RuNiCuAl$_{2}$ (100) [I4mm, #107] (8.9 Å film) was studied in r2SCAN meta-GGA, where its WF equals 4.1 eV.

The (100) surface of Ti5WGe2Si2 [Cmmm] (5.3 Å film) was studied in HSE06 hybrid DFT, where its WF equals 3.9 eV.